amorphous SiO2 with a surface OH density of 4.1 nm⁻², reaction O-H* + O-Sn(iPr)(NMe2)2* → (O)2Sn(iPr)(NMe2)* + HNMe2 (later ligand exchange; following O-H* + Sn(iPr)(NMe2)3 → O-Sn(iPr)(NMe2)2* + HNMe2; the grafted Sn is bonded to one O of the surface), lateral cell size 1.45 nm²
functional: HSE06-D3(BJ)//r2SCAN+rVV10
remark: not checked against measurements; may be largely strain; one patch of a glass that a learned potential made
reaction energy (to the separated products): 0.57 eV
reaction energy (to the adsorbed products, before desorption): -0.10 eV
desorption energy of the gaseous product: 0.67 eV

HCN* → CN* + H* on D0₂₃-ZrAl3(110), Al-terminated
functional: rev-vdW-DF2
remark: not checked against measurements
reaction energy (each species adsorbed separately): 0.35 eV

the reaction HCOOH* + F* → HCOO* + HF* on Mo(321) precovered with 10.8 F per nm², 1.11 nm² cell
functional: rev-vdW-DF2
remark: not checked against measurements
reaction energy (each species adsorbed separately): 0.16 eV

bond cleavage in adsorbed SiH2I2 yielding SiH2I* + I* on the Mo/Si termination of tetragonal MoSi2(110)
functional: RPBE//rev-vdW-DF2
remark: not checked against measurements
reaction energy (each species adsorbed separately): -0.19 eV

the reaction Al(CH3)3* → Al(CH3)2* + CH3* on Al/Rh-terminated RhAl(110) precovered with 15.8 Al per nm², 1.01 nm² cell
functional: optB88-vdW//rev-vdW-DF2
remark: this method puts whole depositions too far uphill; the surface itself rearranges
reaction energy (each species adsorbed separately): -0.17 eV

surface step Si3H8(ads) → SiH3SiH2(ads) + SiH3(ads) on Ni/Si-terminated NiSi(111) with a preadsorbed CO coverage of 8.6 nm⁻², lateral cell area: 1.16 nm²
functional: optB88-vdW//rev-vdW-DF2
remark: not checked against measurements; the surface itself rearranges; the layer rearranges into a higher form than its reference, and a lower one may exist
reaction energy (each species adsorbed separately): 0.15 eV

Ru(C2H5)F4(a) → Ru(C2H4)F4(a) + H(a) on RuAl(110)-Al/Ru
functional: optB88-vdW//rev-vdW-DF2
remark: this method puts whole depositions too far uphill
reaction energy (each species adsorbed separately): -0.29 eV

reaction Cu(hfac)(vtms)* + H* → Cu(vtms)* + Hhfac* on Cu(111), Hhfac: hexafluoroacetylacetone (enol), hfac: hexafluoroacetylacetonate, vtms: vinyltrimethylsilane, SiC5H12
functional: r2SCAN+rVV10//rev-vdW-DF2
remark: this method puts whole depositions too far uphill
reaction energy (each species adsorbed separately): 0.72 eV

C–N bond cleavage in chemisorbed CN, leaving C and N adatoms on Rh(100)
functional: rev-vdW-DF2
remark: not checked against measurements
reaction energy (each species adsorbed separately): -0.56 eV

the reaction AlH(CH3)2* → Al(CH3)2* + H* on Al-terminated θ-CuAl2(001) precovered with 2.2 hfac per nm², 1.83 nm² cell, hfac: hexafluoroacetylacetonate
functional: rev-vdW-DF2
remark: this method puts whole depositions too far uphill; the layer rearranges into a lower form than its reference; the layer has a lower arrangement that the search missed; the search may have missed a lower arrangement of the layer
reaction energy (each species adsorbed separately): 0.22 eV

a-InGaZnO4, reaction In-O + H2S → In-SH + H-O of one molecule with one In-O bond, one representative scissile bond (2.13 Å), attacked In centre bound to 6 O, leaving-group O bound to 1 Ga and 2 In at 98° and 136° to the scissile bond
functional: r2SCAN+rVV10
remark: this method missed its lab check on reaction energies; a learned potential made the glass; other bonds change too; the search is unsure in glasses with a metal; the molecule falls apart with no barrier
reaction energy (from the free gas and the empty glass, negative if favourable): 1.64 eV

β-Si3N4(0001) with NH2 and NH coverages of 6.0 and 6.0 nm⁻², etch step (*N)2(*NH)SiF + HF(g) + H2O(g) → (*N)2SiF2···*NH2 + H2O(g) (HF adding across the Si-N back bond (to *NH), with H2O as the proton's relay; biaxially strained by -4%), 1.38 nm² slab model
functional: RPBE//r2SCAN+rVV10
remark: not checked against measurements; other bonds change too
reaction energy (from the separated reactants to the separated products): 0.87 eV
reaction energy (from the separated reactants to the adsorbed products, before desorption): 0.79 eV
desorption energy of the gaseous product: 0.07 eV

Al(CH3)3* dissociation to Al(CH3)2* and CH3* on Al-precovered, Al-terminated Al3Ti(110) (17.1 added atoms/nm²), lateral cell area: 1.4 nm²
functional: rev-vdW-DF2
remark: this method puts whole depositions too far uphill
reaction energy (each species adsorbed separately): -0.10 eV

a-Y2Si2O7, reaction Si-O + HF → Si-F + H-O of one molecule with one Si-O bond, lowest value found among bonds of this type
functional: r2SCAN+rVV10
remark: this method missed its lab check on reaction energies; a learned potential made the glass; the search is unsure in glasses with a metal
reaction energy (from the free gas and the empty glass, negative if favourable): -1.49 eV

scission of surface-bound CH3C(O)2CHC(C)O into surface-bound CH3C(O)O and CHC(C)O on Ir(100)
functional: RPBE//rev-vdW-DF2
remark: not checked against measurements
reaction energy (each species adsorbed separately): -1.12 eV

surface reaction SiCl3OH_ad → SiCl2OH_ad + Cl_ad on Si-terminated Mo3Si(110) in the presence of 11.8 coadsorbed O per nm², lateral cell area: 1.35 nm²
functional: rev-vdW-DF2
remark: not checked against measurements; the surface itself rearranges; it may split as it lands; the layer rearranges into a lower form than its reference; the layer has a lower arrangement that the search missed
reaction energy (each species adsorbed separately): 0.11 eV